DFT results

When Al2PAs (Cm) is calculated with MACE-MPA-0 (machine-learned potential), the ΔHf is -0.56 eV atom⁻¹. We ran MACE-MPA-0 (machine-learned potential) on K2AuNbO4 (P-6m2) and found that its lowest zone-centre optic mode frequency (negative when imaginary) is -159.3 1/cm. When a sheet of C (+4.8% uniaxial strain in its plane, at right angles to a shortest lattice vector) is calculated with PBEsol (remark: without LO-TO splitting), the highest-frequency Γ mode without LO–TO splitting is 1514 1/cm. We ran LDA on orthorhombic ZnSnPAs (No. 24) and found that its ΔHf is -0.10 eV atom⁻¹. When AgCuAl6 (P4/mmm) (+1.6% biaxial strain in the (001) plane) is calculated with EAM (force field), the volume is 16.3 Å³/atom. We ran LDA on a sheet of Ga3Se2S and found that its me* is 0.17 m_e. We ran LDA on orthorhombic TaWO5 (No. 38) and found that its D(E) averaged from about 0.2 eV below to about 0.2 eV above EF is 0.446 states/eV per atom. We ran RPBE on monoclinic CuAl3 (No. 12) and found that its lowest zone-centre optic mode frequency (negative when imaginary) is 118.5 1/cm. When a sheet of VBr3 (+1.5% biaxial strain in its plane) is calculated with PBEsol, the magnetic moment is 0.50 μB per atom. When CrB-type HfAl (at 20 GPa) is calculated with PBE, the D(E) averaged from about 0.2 eV below to about 0.2 eV above EF is 0.523 states/eV per atom and the mean Fermi speed is 4.898 10⁵ m/s. We ran PBEsol on rhombohedral CaAgScN2 (No. 160) and found that its calculated E_gap is 0.00 eV. When rhombohedral ordered LaSc0.5Al0.5N2 (No. 160) is calculated with PET-OMat-S (machine-learned potential), the lowest zone-centre optic mode frequency (negative when imaginary) is -59.66 1/cm.